Relaxed structures from a DFT study of these cases:
- a 2-atom Sn cluster on bare Ge(100), with buckled dimers (p(2×2))
- a single Sn adatom on bare Ge(100), with buckled dimers (p(2×2))
- a 3-atom Sn cluster on bare Ge(100), with buckled dimers (p(2×2))
- a 4-atom Sn cluster on bare Ge(100), with buckled dimers (p(2×2))
- a 5-atom Sn cluster on bare Ge(100), with buckled dimers (p(2×2))
- a 6-atom Sn cluster on bare Ge(100), with buckled dimers (p(2×2))

They can include metastable forms and reference structures, such as a clean host or a free molecule. Learned potentials proposed many of the starting structures, and made any amorphous part.

A slab (Ge56H16Sn3), relaxed in rev-vdW-DF2 with the first 32 atoms held:
75
Lattice="11.3135 0 0 0 11.3135 0 0 0 28.2" pbc="T T F"
H 3.683 0.842 2.007
H 9.322 0.855 2
H 4.815 1.974 2.007
H 10.459 1.992 2
H 0.855 3.665 2
H 6.499 3.683 2.007
H 1.992 4.802 2
H 7.63 4.815 2.007
H 3.665 6.512 2
H 9.34 6.499 2.007
H 4.802 7.648 2
H 10.472 7.63 2.007
H 0.842 9.34 2.007
H 6.512 9.322 2
H 1.974 10.472 2.007
H 7.648 10.459 2
Ge 2.828 0 2.938
Ge 8.485 0 2.938
Ge 0 2.828 2.938
Ge 5.657 2.828 2.938
Ge 2.828 5.657 2.938
Ge 8.485 5.657 2.938
Ge 0 8.485 2.938
Ge 5.657 8.485 2.938
Ge 1.414 1.414 4.352
Ge 7.071 1.414 4.352
Ge 4.243 4.242 4.352
Ge 9.899 4.242 4.352
Ge 1.414 7.071 4.352
Ge 7.071 7.071 4.352
Ge 4.243 9.899 4.352
Ge 9.899 9.899 4.352
Ge 5.642 0.004 5.803
Ge 11.305 0.017 5.783
Ge 8.515 2.81 5.797
Ge 2.793 2.861 5.814
Ge 0.015 5.618 5.789
Ge 5.644 5.665 5.788
Ge 2.886 8.446 5.783
Ge 8.459 8.51 5.802
Ge 1.476 9.915 7.114
Ge 4.2 1.422 7.217
Ge 7.076 4.247 7.17
Ge 9.888 7.042 7.151
Ge 9.925 1.42 7.302
Ge 4.264 7.047 7.321
Ge 7.039 9.912 7.296
Ge 1.388 4.242 7.35
Ge 0.098 8.429 8.444
Ge 5.679 2.824 8.604
Ge 8.46 5.671 8.614
Ge 2.766 0.017 8.657
Ge 8.454 0.031 8.741
Ge 2.828 5.661 8.819
Ge 5.617 8.528 8.808
Ge 11.303 2.805 8.859
Ge 10.057 9.842 9.866
Ge 7.123 1.545 10.234
Ge 4.176 4.071 10.205
Ge 9.686 4.188 10.176
Ge 7.093 7.076 10.232
Ge 1.509 7.318 10.165
Ge 4.037 9.837 10.235
Ge 1.499 1.406 10.308
Ge 4.934 0.686 10.991
Ge 6.331 4.883 11.08
Ge 10.859 6.139 11.154
Ge 9.111 8.082 11.337
Ge 0.522 10.651 11.396
Ge 3.24 2.398 11.889
Ge 8.109 3.213 11.916
Ge 2.396 8.871 11.964
Sn 10.1 9.773 13.389
Sn 10.265 6.696 13.692
Sn 10.276 8.46 15.922

A slab (Ge56H16Sn4), relaxed in r2SCAN+rVV10 with the first 32 atoms held:
76
Lattice="11.3135 0 0 0 11.3135 0 0 0 28.2" pbc="T T F"
H 3.683 0.842 2.007
H 9.322 0.855 2
H 4.815 1.974 2.007
H 10.459 1.992 2
H 0.855 3.665 2
H 6.499 3.683 2.007
H 1.992 4.802 2
H 7.63 4.815 2.007
H 3.665 6.512 2
H 9.34 6.499 2.007
H 4.802 7.648 2
H 10.472 7.63 2.007
H 0.842 9.34 2.007
H 6.512 9.322 2
H 1.974 10.472 2.007
H 7.648 10.459 2
Ge 2.828 0 2.938
Ge 8.485 0 2.938
Ge 0 2.828 2.938
Ge 5.657 2.828 2.938
Ge 2.828 5.657 2.938
Ge 8.485 5.657 2.938
Ge 0 8.485 2.938
Ge 5.657 8.485 2.938
Ge 1.414 1.414 4.352
Ge 7.071 1.414 4.352
Ge 4.243 4.242 4.352
Ge 9.899 4.242 4.352
Ge 1.414 7.071 4.352
Ge 7.071 7.071 4.352
Ge 4.243 9.899 4.352
Ge 9.899 9.899 4.352
Ge 11.293 0.028 5.767
Ge 2.8 2.834 5.757
Ge 8.522 2.801 5.756
Ge 0.001 5.646 5.756
Ge 5.654 5.682 5.756
Ge 2.843 8.48 5.756
Ge 8.453 8.509 5.767
Ge 5.681 11.279 5.756
Ge 4.216 1.371 7.088
Ge 7.117 4.266 7.087
Ge 9.884 7.069 7.113
Ge 1.419 9.911 7.114
Ge 1.363 4.208 7.219
Ge 4.28 7.119 7.219
Ge 9.891 1.409 7.269
Ge 7.073 9.911 7.269
Ge 5.75 2.735 8.36
Ge 2.802 0.003 8.532
Ge 2.822 5.663 8.544
Ge 8.481 5.683 8.531
Ge 11.187 8.611 8.464
Ge 8.528 11.27 8.738
Ge 11.287 2.821 8.754
Ge 5.664 8.512 8.754
Ge 4.334 4.15 9.749
Ge 1.344 7.147 9.81
Ge 7.021 1.465 9.995
Ge 1.305 1.206 10.079
Ge 9.804 4.313 10.116
Ge 7.279 7.18 10.078
Ge 4.172 9.995 10.117
Ge 9.961 9.838 10.187
Ge 3.31 2.263 11.068
Ge 6.221 5.176 11.066
Ge 10.722 6.34 11.198
Ge 2.147 9.079 11.205
Ge 5.216 0.574 11.38
Ge 7.91 3.271 11.38
Ge 8.91 8.146 11.738
Ge 0.338 10.889 11.739
Sn 3.869 4.618 12.507
Sn 1.679 6.805 12.66
Sn 4.498 1.769 13.703
Sn 6.716 3.99 13.703

A slab (Ge56H16Sn4), relaxed in r2SCAN+rVV10 with the first 32 atoms held:
76
Lattice="11.3135 0 0 0 11.3135 0 0 0 28.2" pbc="T T F"
H 3.683 0.842 2.007
H 9.322 0.855 2
H 4.815 1.974 2.007
H 10.459 1.992 2
H 0.855 3.665 2
H 6.499 3.683 2.007
H 1.992 4.802 2
H 7.63 4.815 2.007
H 3.665 6.512 2
H 9.34 6.499 2.007
H 4.802 7.648 2
H 10.472 7.63 2.007
H 0.842 9.34 2.007
H 6.512 9.322 2
H 1.974 10.472 2.007
H 7.648 10.459 2
Ge 2.828 0 2.938
Ge 8.485 0 2.938
Ge 0 2.828 2.938
Ge 5.657 2.828 2.938
Ge 2.828 5.657 2.938
Ge 8.485 5.657 2.938
Ge 0 8.485 2.938
Ge 5.657 8.485 2.938
Ge 1.414 1.414 4.352
Ge 7.071 1.414 4.352
Ge 4.243 4.242 4.352
Ge 9.899 4.242 4.352
Ge 1.414 7.071 4.352
Ge 7.071 7.071 4.352
Ge 4.243 9.899 4.352
Ge 9.899 9.899 4.352
Ge 8.433 8.519 5.747
Ge 11.302 0.035 5.753
Ge 2.793 2.846 5.766
Ge 8.523 2.803 5.765
Ge 0.013 5.627 5.756
Ge 5.665 5.659 5.766
Ge 2.873 8.454 5.757
Ge 5.656 11.306 5.764
Ge 9.84 7.049 7.045
Ge 4.215 1.409 7.123
Ge 7.105 4.232 7.124
Ge 1.444 9.915 7.058
Ge 4.276 7.055 7.246
Ge 7.048 9.919 7.248
Ge 9.93 1.435 7.264
Ge 1.394 4.224 7.261
Ge 11.261 8.506 8.304
Ge 5.647 2.832 8.488
Ge 8.537 5.625 8.532
Ge 2.809 11.299 8.531
Ge 8.461 0.04 8.67
Ge 2.847 5.64 8.665
Ge 5.673 8.479 8.731
Ge 0.003 2.836 8.791
Ge 1.296 7.166 9.784
Ge 9.972 9.851 9.879
Ge 1.597 1.441 10.116
Ge 7.117 1.583 10.074
Ge 4.208 4.109 10.079
Ge 7.191 7.047 10.088
Ge 4.163 9.898 10.114
Ge 9.805 4.272 10.162
Ge 4.969 0.761 10.895
Ge 6.376 4.901 10.885
Ge 0.543 10.754 11.125
Ge 9.165 7.999 11.234
Ge 10.94 6.193 11.292
Ge 2.191 8.886 11.26
Ge 3.263 2.434 11.718
Ge 8.088 3.251 11.709
Sn 1.685 7.016 13.313
Sn 0.185 9.851 13.601
Sn 9.723 7.309 13.745
Sn 0.418 8.281 15.819

A slab (Ge56H16Sn4), relaxed in PBEsol with the first 32 atoms held:
76
Lattice="11.3135 0 0 0 11.3135 0 0 0 28.2" pbc="T T F"
H 3.683 0.842 2.007
H 9.322 0.855 2
H 4.815 1.974 2.007
H 10.459 1.992 2
H 0.855 3.665 2
H 6.499 3.683 2.007
H 1.992 4.802 2
H 7.63 4.815 2.007
H 3.665 6.512 2
H 9.34 6.499 2.007
H 4.802 7.648 2
H 10.472 7.63 2.007
H 0.842 9.34 2.007
H 6.512 9.322 2
H 1.974 10.472 2.007
H 7.648 10.459 2
Ge 2.828 0 2.938
Ge 8.485 0 2.938
Ge 0 2.828 2.938
Ge 5.657 2.828 2.938
Ge 2.828 5.657 2.938
Ge 8.485 5.657 2.938
Ge 0 8.485 2.938
Ge 5.657 8.485 2.938
Ge 1.414 1.414 4.352
Ge 7.071 1.414 4.352
Ge 4.243 4.242 4.352
Ge 9.899 4.242 4.352
Ge 1.414 7.071 4.352
Ge 7.071 7.071 4.352
Ge 4.243 9.899 4.352
Ge 9.899 9.899 4.352
Ge 11.295 0.026 5.772
Ge 2.8 2.833 5.762
Ge 8.523 2.8 5.762
Ge 11.311 5.647 5.761
Ge 5.655 5.68 5.76
Ge 2.843 8.48 5.761
Ge 8.452 8.509 5.771
Ge 5.68 11.28 5.762
Ge 4.202 1.357 7.104
Ge 7.106 4.255 7.1
Ge 9.868 7.056 7.126
Ge 1.413 9.902 7.129
Ge 1.351 4.198 7.224
Ge 4.281 7.117 7.225
Ge 9.887 1.402 7.276
Ge 7.068 9.906 7.277
Ge 5.747 2.714 8.381
Ge 2.817 5.655 8.54
Ge 11.167 8.606 8.477
Ge 8.464 5.672 8.554
Ge 2.789 11.31 8.561
Ge 8.53 11.257 8.749
Ge 11.279 2.812 8.768
Ge 5.659 8.51 8.768
Ge 4.332 4.152 9.757
Ge 1.361 7.157 9.809
Ge 7.033 1.455 10.022
Ge 1.281 1.189 10.108
Ge 9.798 4.307 10.133
Ge 7.29 7.198 10.101
Ge 4.174 9.995 10.14
Ge 9.96 9.835 10.216
Ge 3.307 2.248 11.068
Ge 6.226 5.179 11.065
Ge 10.718 6.353 11.183
Ge 2.141 9.079 11.22
Ge 5.221 0.575 11.41
Ge 7.901 3.271 11.409
Ge 8.924 8.14 11.771
Ge 0.334 10.87 11.779
Sn 3.852 4.618 12.503
Sn 1.666 6.798 12.659
Sn 4.482 1.8 13.71
Sn 6.67 4 13.711

A slab (Ge56H16Sn4), relaxed in rev-vdW-DF2 with the first 32 atoms held:
76
Lattice="11.3135 0 0 0 11.3135 0 0 0 28.2" pbc="T T F"
H 3.683 0.842 2.007
H 9.322 0.855 2
H 4.815 1.974 2.007
H 10.459 1.992 2
H 0.855 3.665 2
H 6.499 3.683 2.007
H 1.992 4.802 2
H 7.63 4.815 2.007
H 3.665 6.512 2
H 9.34 6.499 2.007
H 4.802 7.648 2
H 10.472 7.63 2.007
H 0.842 9.34 2.007
H 6.512 9.322 2
H 1.974 10.472 2.007
H 7.648 10.459 2
Ge 2.828 0 2.938
Ge 8.485 0 2.938
Ge 0 2.828 2.938
Ge 5.657 2.828 2.938
Ge 2.828 5.657 2.938
Ge 8.485 5.657 2.938
Ge 0 8.485 2.938
Ge 5.657 8.485 2.938
Ge 1.414 1.414 4.352
Ge 7.071 1.414 4.352
Ge 4.243 4.242 4.352
Ge 9.899 4.242 4.352
Ge 1.414 7.071 4.352
Ge 7.071 7.071 4.352
Ge 4.243 9.899 4.352
Ge 9.899 9.899 4.352
Ge 11.295 0.025 5.801
Ge 2.803 2.833 5.792
Ge 8.521 2.803 5.79
Ge 0 5.649 5.79
Ge 5.655 5.679 5.79
Ge 2.84 8.481 5.791
Ge 8.455 8.507 5.802
Ge 5.678 11.281 5.79
Ge 4.214 1.369 7.164
Ge 7.116 4.267 7.161
Ge 9.884 7.067 7.189
Ge 1.421 9.911 7.19
Ge 9.891 1.41 7.326
Ge 1.364 4.21 7.279
Ge 4.278 7.116 7.279
Ge 7.071 9.91 7.327
Ge 5.76 2.726 8.474
Ge 2.801 0.003 8.647
Ge 2.821 5.662 8.644
Ge 8.478 5.684 8.642
Ge 11.174 8.622 8.58
Ge 11.291 2.822 8.837
Ge 5.66 8.507 8.838
Ge 8.531 11.266 8.821
Ge 4.333 4.144 9.888
Ge 1.353 7.154 9.952
Ge 7.039 1.452 10.138
Ge 1.274 1.196 10.21
Ge 9.811 4.303 10.24
Ge 7.284 7.206 10.21
Ge 4.181 9.983 10.246
Ge 9.947 9.86 10.337
Ge 3.309 2.241 11.222
Ge 6.239 5.172 11.214
Ge 10.704 6.352 11.342
Ge 2.142 9.097 11.375
Ge 5.246 0.54 11.563
Ge 7.95 3.239 11.572
Ge 8.879 8.177 11.928
Ge 0.305 10.925 11.936
Sn 3.857 4.622 12.679
Sn 1.661 6.817 12.854
Sn 4.48 1.754 13.893
Sn 6.711 4.005 13.895

A slab (Ge56H16Sn4), relaxed in PBEsol with the first 32 atoms held:
76
Lattice="11.3135 0 0 0 11.3135 0 0 0 28.2" pbc="T T F"
H 3.683 0.842 2.007
H 9.322 0.855 2
H 4.815 1.974 2.007
H 10.459 1.992 2
H 0.855 3.665 2
H 6.499 3.683 2.007
H 1.992 4.802 2
H 7.63 4.815 2.007
H 3.665 6.512 2
H 9.34 6.499 2.007
H 4.802 7.648 2
H 10.472 7.63 2.007
H 0.842 9.34 2.007
H 6.512 9.322 2
H 1.974 10.472 2.007
H 7.648 10.459 2
Ge 2.828 0 2.938
Ge 8.485 0 2.938
Ge 0 2.828 2.938
Ge 5.657 2.828 2.938
Ge 2.828 5.657 2.938
Ge 8.485 5.657 2.938
Ge 0 8.485 2.938
Ge 5.657 8.485 2.938
Ge 1.414 1.414 4.352
Ge 7.071 1.414 4.352
Ge 4.243 4.242 4.352
Ge 9.899 4.242 4.352
Ge 1.414 7.071 4.352
Ge 7.071 7.071 4.352
Ge 4.243 9.899 4.352
Ge 9.899 9.899 4.352
Ge 11.301 0.033 5.757
Ge 2.793 2.845 5.772
Ge 8.524 2.803 5.77
Ge 0.012 5.629 5.762
Ge 5.669 5.658 5.771
Ge 2.871 8.454 5.764
Ge 8.433 8.519 5.753
Ge 5.655 11.305 5.764
Ge 4.211 1.399 7.133
Ge 7.109 4.232 7.142
Ge 9.833 7.044 7.063
Ge 1.44 9.916 7.073
Ge 9.937 1.438 7.27
Ge 1.395 4.226 7.266
Ge 4.282 7.059 7.252
Ge 7.045 9.92 7.253
Ge 11.255 8.505 8.33
Ge 5.642 2.825 8.499
Ge 8.531 5.632 8.572
Ge 2.809 11.287 8.552
Ge 8.456 0.048 8.672
Ge 2.854 5.638 8.665
Ge 5.672 8.485 8.745
Ge 0.008 2.839 8.804
Ge 1.304 7.157 9.804
Ge 9.965 9.867 9.899
Ge 1.623 1.466 10.127
Ge 7.135 1.601 10.089
Ge 4.207 4.105 10.082
Ge 7.189 7.068 10.131
Ge 4.17 9.91 10.138
Ge 9.804 4.263 10.19
Ge 4.974 0.797 10.888
Ge 6.388 4.893 10.867
Ge 0.556 10.771 11.119
Ge 10.949 6.179 11.321
Ge 9.19 8.002 11.263
Ge 2.188 8.888 11.28
Ge 3.275 2.453 11.748
Ge 8.084 3.259 11.742
Sn 1.668 7.014 13.327
Sn 0.195 9.817 13.577
Sn 9.749 7.29 13.772
Sn 0.417 8.283 15.835

A slab (Ge56H16Sn4), relaxed in rev-vdW-DF2 with the first 32 atoms held:
76
Lattice="11.3135 0 0 0 11.3135 0 0 0 28.2" pbc="T T F"
H 3.683 0.842 2.007
H 9.322 0.855 2
H 4.815 1.974 2.007
H 10.459 1.992 2
H 0.855 3.665 2
H 6.499 3.683 2.007
H 1.992 4.802 2
H 7.63 4.815 2.007
H 3.665 6.512 2
H 9.34 6.499 2.007
H 4.802 7.648 2
H 10.472 7.63 2.007
H 0.842 9.34 2.007
H 6.512 9.322 2
H 1.974 10.472 2.007
H 7.648 10.459 2
Ge 2.828 0 2.938
Ge 8.485 0 2.938
Ge 0 2.828 2.938
Ge 5.657 2.828 2.938
Ge 2.828 5.657 2.938
Ge 8.485 5.657 2.938
Ge 0 8.485 2.938
Ge 5.657 8.485 2.938
Ge 1.414 1.414 4.352
Ge 7.071 1.414 4.352
Ge 4.243 4.242 4.352
Ge 9.899 4.242 4.352
Ge 1.414 7.071 4.352
Ge 7.071 7.071 4.352
Ge 4.243 9.899 4.352
Ge 9.899 9.899 4.352
Ge 11.304 0.032 5.788
Ge 2.795 2.845 5.804
Ge 8.519 2.806 5.803
Ge 0.012 5.629 5.791
Ge 5.667 5.657 5.798
Ge 2.869 8.458 5.795
Ge 8.436 8.515 5.784
Ge 5.654 11.309 5.795
Ge 9.838 7.042 7.125
Ge 1.443 9.919 7.141
Ge 4.215 1.404 7.2
Ge 7.104 4.237 7.203
Ge 9.934 1.436 7.324
Ge 1.392 4.225 7.322
Ge 4.278 7.055 7.304
Ge 7.047 9.92 7.305
Ge 11.256 8.506 8.422
Ge 5.644 2.834 8.601
Ge 8.536 5.625 8.656
Ge 2.817 11.294 8.655
Ge 8.456 0.044 8.755
Ge 2.848 5.642 8.752
Ge 5.676 8.477 8.818
Ge 0.002 2.837 8.885
Ge 1.302 7.161 9.925
Ge 9.96 9.861 10.018
Ge 7.134 1.589 10.206
Ge 4.189 4.11 10.213
Ge 7.182 7.056 10.236
Ge 1.612 1.472 10.254
Ge 9.801 4.248 10.308
Ge 4.184 9.89 10.263
Ge 4.974 0.774 11.07
Ge 6.372 4.891 11.053
Ge 0.55 10.769 11.276
Ge 9.165 8.008 11.419
Ge 2.205 8.873 11.443
Ge 10.954 6.168 11.467
Ge 3.239 2.473 11.931
Ge 8.11 3.219 11.921
Sn 1.693 6.983 13.514
Sn 0.173 9.865 13.793
Sn 9.698 7.273 13.963
Sn 0.416 8.291 16.043

A slab (Ge56H16Sn5), relaxed in r2SCAN+rVV10 with the first 32 atoms held:
77
Lattice="11.3135 0 0 0 11.3135 0 0 0 28.2" pbc="T T F"
H 3.683 0.842 2.007
H 9.322 0.855 2
H 4.815 1.974 2.007
H 10.459 1.992 2
H 0.855 3.665 2
H 6.499 3.683 2.007
H 1.992 4.802 2
H 7.63 4.815 2.007
H 3.665 6.512 2
H 9.34 6.499 2.007
H 4.802 7.648 2
H 10.472 7.63 2.007
H 0.842 9.34 2.007
H 6.512 9.322 2
H 1.974 10.472 2.007
H 7.648 10.459 2
Ge 2.828 0 2.938
Ge 8.485 0 2.938
Ge 0 2.828 2.938
Ge 5.657 2.828 2.938
Ge 2.828 5.657 2.938
Ge 8.485 5.657 2.938
Ge 0 8.485 2.938
Ge 5.657 8.485 2.938
Ge 1.414 1.414 4.352
Ge 7.071 1.414 4.352
Ge 4.243 4.242 4.352
Ge 9.899 4.242 4.352
Ge 1.414 7.071 4.352
Ge 7.071 7.071 4.352
Ge 4.243 9.899 4.352
Ge 9.899 9.899 4.352
Ge 0.003 0.033 5.762
Ge 2.792 2.848 5.776
Ge 8.517 2.803 5.762
Ge 0.006 5.626 5.752
Ge 5.652 5.682 5.772
Ge 2.865 8.466 5.755
Ge 8.434 8.499 5.759
Ge 5.661 11.305 5.756
Ge 4.205 1.379 7.115
Ge 7.096 4.243 7.107
Ge 9.863 7.046 7.067
Ge 1.466 9.928 7.082
Ge 7.023 9.891 7.237
Ge 9.944 1.447 7.251
Ge 1.387 4.245 7.259
Ge 4.248 7.075 7.253
Ge 11.303 8.495 8.316
Ge 5.596 2.874 8.437
Ge 8.523 5.601 8.547
Ge 2.853 11.288 8.577
Ge 8.49 11.308 8.601
Ge 2.816 5.671 8.683
Ge 0.038 2.828 8.797
Ge 5.608 8.508 8.764
Ge 9.979 9.825 9.845
Ge 7.045 1.513 9.87
Ge 1.299 7.194 9.865
Ge 7.154 7.055 10.035
Ge 1.604 1.416 10.096
Ge 4.112 4.063 10.074
Ge 9.859 4.288 10.196
Ge 4.185 9.977 10.232
Ge 6.238 4.955 10.853
Ge 0.39 10.873 11.21
Ge 5.141 0.713 11.33
Ge 9.041 8.054 11.25
Ge 2.115 8.993 11.338
Ge 10.88 6.306 11.36
Ge 7.964 3.219 11.467
Ge 3.209 2.441 11.768
Sn 7.522 0.614 12.696
Sn 0.586 7.932 13.364
Sn 10.432 0.264 13.506
Sn 8.2 9.152 13.539
Sn 10.418 9.333 15.383

A slab (Ge56H16Sn5), relaxed in r2SCAN+rVV10 with the first 32 atoms held:
77
Lattice="11.3135 0 0 0 11.3135 0 0 0 28.2" pbc="T T F"
H 3.683 0.842 2.007
H 9.322 0.855 2
H 4.815 1.974 2.007
H 10.459 1.992 2
H 0.855 3.665 2
H 6.499 3.683 2.007
H 1.992 4.802 2
H 7.63 4.815 2.007
H 3.665 6.512 2
H 9.34 6.499 2.007
H 4.802 7.648 2
H 10.472 7.63 2.007
H 0.842 9.34 2.007
H 6.512 9.322 2
H 1.974 10.472 2.007
H 7.648 10.459 2
Ge 2.828 0 2.938
Ge 8.485 0 2.938
Ge 0 2.828 2.938
Ge 5.657 2.828 2.938
Ge 2.828 5.657 2.938
Ge 8.485 5.657 2.938
Ge 0 8.485 2.938
Ge 5.657 8.485 2.938
Ge 1.414 1.414 4.352
Ge 7.071 1.414 4.352
Ge 4.243 4.242 4.352
Ge 9.899 4.242 4.352
Ge 1.414 7.071 4.352
Ge 7.071 7.071 4.352
Ge 4.243 9.899 4.352
Ge 9.899 9.899 4.352
Ge 11.281 0.002 5.759
Ge 8.492 2.79 5.761
Ge 2.825 2.859 5.753
Ge 0.036 5.649 5.755
Ge 5.619 5.67 5.765
Ge 2.832 8.447 5.76
Ge 8.466 8.527 5.758
Ge 5.698 11.311 5.757
Ge 4.291 1.457 7.094
Ge 7.017 4.186 7.098
Ge 9.932 7.112 7.08
Ge 1.36 9.843 7.102
Ge 9.877 1.381 7.249
Ge 1.444 4.263 7.237
Ge 4.212 7.059 7.262
Ge 7.094 9.936 7.261
Ge 2.816 0.005 8.3
Ge 8.427 5.706 8.306
Ge 0.016 2.814 8.601
Ge 5.63 2.856 8.614
Ge 5.653 8.503 8.631
Ge 11.26 8.492 8.594
Ge 8.499 0.008 8.817
Ge 2.829 5.635 8.791
Ge 1.573 1.369 9.843
Ge 9.8 4.345 9.798
Ge 7.147 7.006 9.868
Ge 4.192 10.065 9.859
Ge 1.288 7.091 10.111
Ge 6.999 1.498 10.164
Ge 4.306 4.211 10.229
Ge 9.932 9.815 10.234
Ge 2.36 9.018 11.23
Ge 7.96 3.512 11.315
Ge 10.628 6.161 11.343
Ge 0.617 10.937 11.322
Ge 5.072 0.516 11.391
Ge 3.228 2.278 11.433
Ge 6.174 5.392 11.449
Ge 8.765 7.953 11.466
Sn 10.361 3.747 12.571
Sn 4.665 9.674 12.953
Sn 1.292 1.67 13.329
Sn 6.767 7.381 13.4
Sn 1.823 9.86 13.788

A slab (Ge56H16Sn5), relaxed in r2SCAN+rVV10 with the first 32 atoms held:
77
Lattice="11.3135 0 0 0 11.3135 0 0 0 28.2" pbc="T T F"
H 3.683 0.842 2.007
H 9.322 0.855 2
H 4.815 1.974 2.007
H 10.459 1.992 2
H 0.855 3.665 2
H 6.499 3.683 2.007
H 1.992 4.802 2
H 7.63 4.815 2.007
H 3.665 6.512 2
H 9.34 6.499 2.007
H 4.802 7.648 2
H 10.472 7.63 2.007
H 0.842 9.34 2.007
H 6.512 9.322 2
H 1.974 10.472 2.007
H 7.648 10.459 2
Ge 2.828 0 2.938
Ge 8.485 0 2.938
Ge 0 2.828 2.938
Ge 5.657 2.828 2.938
Ge 2.828 5.657 2.938
Ge 8.485 5.657 2.938
Ge 0 8.485 2.938
Ge 5.657 8.485 2.938
Ge 1.414 1.414 4.352
Ge 7.071 1.414 4.352
Ge 4.243 4.242 4.352
Ge 9.899 4.242 4.352
Ge 1.414 7.071 4.352
Ge 7.071 7.071 4.352
Ge 4.243 9.899 4.352
Ge 9.899 9.899 4.352
Ge 0.015 5.623 5.748
Ge 0.001 0.034 5.76
Ge 2.791 2.848 5.773
Ge 8.518 2.798 5.761
Ge 5.65 5.682 5.766
Ge 2.862 8.464 5.755
Ge 8.434 8.504 5.755
Ge 5.661 11.305 5.757
Ge 4.211 1.392 7.117
Ge 7.097 4.243 7.1
Ge 9.868 7.045 7.051
Ge 1.467 9.934 7.083
Ge 7.026 9.896 7.245
Ge 9.941 1.443 7.258
Ge 1.39 4.24 7.265
Ge 4.248 7.072 7.253
Ge 11.292 8.505 8.307
Ge 5.595 2.888 8.441
Ge 8.539 5.604 8.514
Ge 8.483 0.002 8.621
Ge 2.847 11.299 8.569
Ge 2.821 5.664 8.687
Ge 0.034 2.825 8.797
Ge 5.609 8.501 8.754
Ge 1.288 7.202 9.848
Ge 7.045 1.54 9.887
Ge 9.968 9.811 9.854
Ge 7.149 7.014 9.996
Ge 1.589 1.398 10.107
Ge 4.113 4.058 10.095
Ge 9.842 4.286 10.178
Ge 4.182 9.979 10.214
Ge 6.265 4.907 10.846
Ge 9.019 8.014 11.233
Ge 0.397 10.844 11.209
Ge 5.145 0.698 11.318
Ge 10.862 6.298 11.321
Ge 2.124 8.99 11.319
Ge 7.991 3.211 11.51
Ge 3.21 2.418 11.774
Sn 7.512 0.511 12.696
Sn 0.596 7.893 13.333
Sn 10.434 0.21 13.522
Sn 8.217 9.074 13.56
Sn 10.448 9.257 15.387

A slab (Ge56H16Sn5), relaxed in PBEsol with the first 32 atoms held:
77
Lattice="11.3135 0 0 0 11.3135 0 0 0 28.2" pbc="T T F"
H 3.683 0.842 2.007
H 9.322 0.855 2
H 4.815 1.974 2.007
H 10.459 1.992 2
H 0.855 3.665 2
H 6.499 3.683 2.007
H 1.992 4.802 2
H 7.63 4.815 2.007
H 3.665 6.512 2
H 9.34 6.499 2.007
H 4.802 7.648 2
H 10.472 7.63 2.007
H 0.842 9.34 2.007
H 6.512 9.322 2
H 1.974 10.472 2.007
H 7.648 10.459 2
Ge 2.828 0 2.938
Ge 8.485 0 2.938
Ge 0 2.828 2.938
Ge 5.657 2.828 2.938
Ge 2.828 5.657 2.938
Ge 8.485 5.657 2.938
Ge 0 8.485 2.938
Ge 5.657 8.485 2.938
Ge 1.414 1.414 4.352
Ge 7.071 1.414 4.352
Ge 4.243 4.242 4.352
Ge 9.899 4.242 4.352
Ge 1.414 7.071 4.352
Ge 7.071 7.071 4.352
Ge 4.243 9.899 4.352
Ge 9.899 9.899 4.352
Ge 11.282 0 5.765
Ge 8.494 2.788 5.767
Ge 2.826 2.856 5.758
Ge 0.037 5.644 5.76
Ge 5.62 5.67 5.771
Ge 2.833 8.447 5.767
Ge 8.467 8.524 5.764
Ge 5.698 11.308 5.761
Ge 4.288 1.451 7.107
Ge 7.005 4.174 7.11
Ge 9.933 7.106 7.094
Ge 1.35 9.834 7.119
Ge 1.447 4.259 7.244
Ge 9.877 1.376 7.258
Ge 4.21 7.055 7.273
Ge 7.095 9.933 7.268
Ge 2.804 0.003 8.319
Ge 8.414 5.701 8.319
Ge 0.019 2.808 8.611
Ge 5.624 2.848 8.637
Ge 5.647 8.504 8.644
Ge 11.255 8.482 8.623
Ge 8.498 0.003 8.829
Ge 2.827 5.631 8.804
Ge 9.817 4.354 9.811
Ge 1.577 1.381 9.879
Ge 7.141 7.009 9.892
Ge 4.203 10.076 9.882
Ge 1.289 7.082 10.139
Ge 7.004 1.495 10.182
Ge 4.302 4.211 10.251
Ge 9.916 9.807 10.256
Ge 2.35 9.029 11.241
Ge 7.961 3.52 11.322
Ge 0.605 10.926 11.335
Ge 5.078 0.523 11.424
Ge 10.627 6.155 11.374
Ge 3.242 2.28 11.475
Ge 6.17 5.383 11.474
Ge 8.767 7.944 11.498
Sn 10.348 3.737 12.592
Sn 4.637 9.667 12.956
Sn 1.27 1.65 13.31
Sn 6.727 7.392 13.37
Sn 1.798 9.903 13.8
